Calculated properties

Cl atom elimination from RuCl2(CO) upon gas-phase electron capture to leave the RuCl(CO)⁻ anion
functional: r2SCAN-D4//ωB97X-D3(BJ)
remark: not checked against measurements
reaction threshold energy from thermochemistry at 0 K: 1.07 eV

gas-phase electron-impact dissociative ionization e + CoF(CO) → Co(CO)⁺ + F + 2e
functional: B2GP-PLYP-D3(BJ)//ωB97X-D3(BJ)
remark: not checked against measurements
reaction threshold energy from thermochemistry at 0 K: 12.45 eV

gas-phase dissociative electron attachment e⁻ + HfCl3(NMe2) → HfCl2(NMe2) + Cl⁻
functional: B2GP-PLYP-D3(BJ)//ωB97X-D3(BJ)
remark: not checked against measurements
reaction threshold energy from thermochemistry at 0 K: 1.82 eV

gas-phase dissociative ionization e⁻ + Ru(CO)4(PMe3) → Ru(CO)3(PMe3) + CO⁺ + 2 e⁻
functional: B2GP-PLYP-D3(BJ)//ωB97X-D3(BJ)
remark: not checked against measurements
reaction threshold energy from thermochemistry at 0 K: 15.61 eV

H atom elimination from InH3(CO) upon gas-phase electron capture to leave the InH2(CO)⁻ anion
functional: CCSD(T)//ωB97X-D3(BJ)
remark: not checked against measurements
reaction threshold energy from thermochemistry at 0 K: 1.66 eV

the gas-phase dissociative electron attachment e⁻ + GaCl2 → GaCl + Cl⁻
functional: ωB97M-V//ωB97X-D3(BJ)
remark: not checked against measurements
reaction threshold energy from thermochemistry at 0 K: -1.62 eV

e + AlS → Al+ + S- + e (ion-pair production, gas phase)
functional: CCSD(T)//ωB97X-D3(BJ)
remark: not checked against measurements
reaction threshold energy from thermochemistry at 0 K: 8.05 eV

gas-phase electron-impact dissociative ionization e + WF2(OH) → WF(OH)⁺ + F + 2e
functional: CCSD(T)//ωB97X-D3(BJ)
remark: not checked against measurements; a ground state's spin is unsure
reaction threshold energy from thermochemistry at 0 K: 12.92 eV

H atom elimination from H2Se upon gas-phase electron capture to leave the SeH⁻ anion
functional: CCSD(T)//ωB97X-D3(BJ)
remark: not checked against measurements
reaction threshold energy from thermochemistry at 0 K: 1.17 eV

gas-phase dissociative electron attachment e⁻ + RuMe(CO) → Ru(CO) + CH3⁻
functional: r2SCAN-D4//ωB97X-D3(BJ)
remark: not checked against measurements
reaction threshold energy from thermochemistry at 0 K: 2.39 eV

gas-phase dissociative electron attachment e⁻ + Ga(C5Me5) → Ga⁻ + C5Me5
functional: ωB97M-V//ωB97X-D3(BJ)
remark: not checked against measurements; an atom's spin-orbit lowering may be too small
reaction threshold energy from thermochemistry at 0 K: 3.16 eV

the gas-phase dissociative ionization e⁻ + AsH2(iPr) → AsH2 + iPr⁺ + 2 e⁻
functional: CCSD(T)//ωB97X-D3(BJ)
remark: not checked against measurements
reaction threshold energy from thermochemistry at 0 K: 9.87 eV